Compound	Symmetry	System	experiment	Functional	Remark	γ<sub>surf</sub> [J/m²]
tetragonal Mg<sub>3</sub>H<sub>2</sub>Cl<sub>4</sub>	#139	(100) face, 3.6 Å film	-	GGA-PBEsol	-	0.3
B27 TiSi	-	(010) face, 9.1 Å film	-	MACE-MPA-0 (machine-learned potential)	-	2.0
Au2Cu	P-3m1	(0001) surface, 13.3 Å film	-	PET-OMat-S (machine-learned potential)	-	0.6
YCrO4	I41/a	(001) surface, 5.6 Å film	-	GGA-PBEsol	-	0.7
monoclinic MgZn<sub>2</sub>S<sub>3</sub>	#8	(010) face, 11.5 Å film	-	LDA	-	0.7
rock-salt MgS	#225	(001) face, 5.2 Å film	-	RPBE+D3	-	0.6
orthorhombic Sc<sub>2</sub>AlN<sub>3</sub>	#71	(001) face, 13.9 Å film	-	PET-OMat-S+D3(BJ) (machine-learned potential)	-	3.1
trigonal ScInAlN<sub>3</sub>	#156	(11-20) face, 6.3 Å film	-	PW91	doubtful: it includes the strain energy of another functional's geometry	1.9
orthorhombic LaTe<sub>2</sub>	#28	(100) face, 6.8 Å film	-	MACE-MPA-0 (machine-learned potential)	doubtful	0.7
monoclinic LaTaO<sub>4</sub>	#15	(010) face, 17.1 Å film	-	r²SCAN	-	1.2
monoclinic Pt<sub>3</sub>Au<sub>2</sub>Cu	#12	(100) face, 4.2 Å film	-	GGA-PBEsol	-	2.0
tetragonal NiIn<sub>2</sub>	#140	(101) face, 8.4 Å film	-	GGA-PBE	-	0.7
Li	Fm-3m	(001) surface, 15.1 Å film	-	LDA	doubtful: it includes the strain energy of another functional's geometry	0.6
rhombohedral AgAl	#166	(10-11) face, 10.2 Å film	-	MACE-MPA-0 (machine-learned potential)	-	0.8
PtCu3	C2/m	(010) surface, 4.1 Å film	-	MEAM (force field)	-	1.6
ZrO2	Pca21	(100) surface, 10.6 Å film	ZrO2 (monoclinic, P21/c): mean surface energy = 3.4 J/m² (surface enthalpy, anhydrous surface, averaged over facets, calorimetry on nanoparticles)	rigid-ion Morse (force field)	doubtful: the cells may differ in a second way, such as a distortion that only some of them made, so their differences needn't come from the stated change	2.1
rutile VO<sub>2</sub>	-	(100) face, 9.1 Å film	-	CHGNet 0.3.0 (machine-learned potential)	-	0.5
BaCO3	C2/m	(100) surface, 10.1 Å film	-	GGA-PBE	doubtful: it includes the strain energy of another functional's geometry	0.3
SnGeO4	Cmmm	(100) surface, 9.7 Å film	-	GGA-PBE	doubtful: it includes the strain energy of another functional's geometry	1.1
Cu	Fm-3m	(110) surface, 11.3 Å film	Cu (Fm-3m): mean surface energy = 1.67 J/m² (solid-vapour, used for boundary data at 1065 C)	MACE-MPA-0 (machine-learned potential)	-	1.5
L10 FeNi	#123	(110) face, 3.5 Å film	-	SevenNet-0 (machine-learned potential)	-	1.8
cubic Na<sub>3</sub>Bi	-	(110) face, 10.8 Å film	-	SevenNet-l3i5+D3(BJ) (machine-learned potential)	-	0.4
orthorhombic TiCoSi	#62	(010) face, 3.7 Å film	-	GGA-PBEsol	-	2.6
rhombohedral ScCdInO<sub>4</sub>	#160	(11-20) face, 5.1 Å film	-	GGA-PBE	doubtful: it includes the strain energy of another functional's geometry	1.1